[LAK on r2SCAN geometries] low-density non-crystalline InGaZnO₄ (mass density 5.24 g/cm³), H atom (of a hydroxyl; nearest O at 0.963 and 2.64 Å; its O has Zn at 1.95 Å (which has 4 O), In at 2.19 Å (6 O)) at interstitial H (charge -1; as a hydroxyl; nearest metals Zn at 2.5 Å, Ga at 2.7 Å, In at 2.9 Å, Ga at 3.3 Å and Ga at 3.6 Å) (remark: such values missed their lab check, which had only other elements; a learned potential made the glass; metals trap two of the electrons, and in HSE06 such forms are almost never as stable as charge +1; includes a lasting rearrangement of the glass): quadrupole coupling C_Q of ²H = 0.314 MHz, field-gradient asymmetry η = 0.07